DFT results

Crystal  Symmetry  System  Method  Remark  m<sub>e</sub>* [m_e]
SnPb<sub>5</sub>SeTe<sub>5</sub>  Cm  -  MS-B86bl  doubtful  0.14
tin selenide (SnSe)  I4/m  -1.6% equibiaxial strain in (001)  DFT-r2SCAN  -  0.45
strontium tantalum oxide (Sr<sub>2</sub>Ta<sub>2</sub>O<sub>7</sub>)  Cmc2<sub>1</sub>  -0.75% strain applied along the [010] axis  DFT-r2SCAN  -  0.76
BeZn<sub>2</sub>Se<sub>2</sub>Te  P3m1  -  DFT-r2SCAN  -  0.15
lanthanum gold oxide (LaAuO<sub>2</sub>)  P2/c  -  DFT-r2SCAN  -  0.46
ferroelectric orthorhombic HfO<sub>2</sub>  -  -  DFT-HSE06  -  1.80
InGa4N5  Cm  at 3 GPa  DFT-r2SCAN  -  0.14
potassium lithium manganese chloride (KLiMnCl<sub>6</sub>)  P312  -  HISS  doubtful  5.61
C<sub>2</sub>H<sub>12</sub>Ga<sub>2</sub>N<sub>2</sub>  P2<sub>1</sub>/c  applied [001]–[010] shear of +1.5%  rMS-RPBEl  -  1.08
magnesium zinc oxide (MgZnO<sub>2</sub>)  I-42d  +1.5% (001) biaxial strain, out-of-plane dimension fixed  DFT (LDA)  -  0.27
face-centered cubic Xe  -  -  r²SCAN+D3(BJ)  -  0.40
C6H3F3  C2/c  at 3 GPa  r²SCAN+D3(BJ)  -  2.58
TaNb2VO10  Cm  at 2 GPa  DFT-r2SCAN  doubtful  0.69
cesium scandium sulfide (CsScS<sub>2</sub>)  P6<sub>3</sub>/mmc  -  DFT-r2SCAN  -  0.58
S  P-1  under an applied pressure of 1 GPa  r²SCAN+D3(BJ)  doubtful  1.02
magnesium cadmium sulfide (MgCdS<sub>2</sub>)  Amm2  -  DFT-r2SCAN  -  0.25
Ca2ScNbO6  Fm-3m  -  DFT-PBEsol  -  0.56
BaSc<sub>2</sub>Te<sub>4</sub>O<sub>12</sub>  P-1  -  DFT-PBEsol  -  1.28
Mg2SnSiAs4  I-4  -  DFT-PBEsol  -  0.09
Sr2MgAsPO8  R3m  -  mBJ  -  0.52
Sr<sub>4</sub>TaNbN<sub>2</sub>O<sub>6</sub>  Amm2  -  DFT (LDA)  doubtful  0.30
zinc tin oxide (ZnSnO<sub>3</sub>)  R32  -  DFT-PBEsol  -  0.19
C<sub>4</sub>H<sub>4</sub>Cl<sub>2</sub>  P-1  under an applied pressure of 6 GPa  PBEsol+D3  -  0.76
Ge3AsO4F3  R3  at 2 GPa  DFT-r2SCAN  -  1.01
Sr2SiGeH12  R-3m  +2.4% biaxial strain in the (0001) plane, other dimensions held  DFT-HSE06  -  0.32
Cu<sub>4</sub>In<sub>2</sub>Al<sub>2</sub>S<sub>6</sub>TeSe  P1  under an applied pressure of 0.5 GPa  DFT-PBEsol  -  0.12
barium calcium tin oxide (BaCaSn<sub>2</sub>O<sub>6</sub>)  R32  -  DFT-PBEsol  -  0.34
Na<sub>2</sub>Li<sub>4</sub>Ac<sub>2</sub>BiSb<sub>3</sub>  Cm  -  DFT-PBEsol  doubtful  0.32
copper niobium oxide (CuNbO<sub>3</sub>)  C2/m  +0.5% strain applied along the [001] axis  DFT-r2SCAN  doubtful  2.07
SnSi5C6  R3  -3% uniaxial strain along [0001], other dimensions held  GFN1-xTB (tight binding)  -  0.60
Mg<sub>4</sub>HgPbSe<sub>4</sub>Te<sub>2</sub>  Cm  +3% equibiaxial strain in (010)  DFT-PBEsol  -  0.22
C<sub>10</sub>H<sub>7</sub>F<sub>2</sub>N<sub>3</sub>O  P-1  under an applied pressure of 2 GPa  rVV10  doubtful  8.90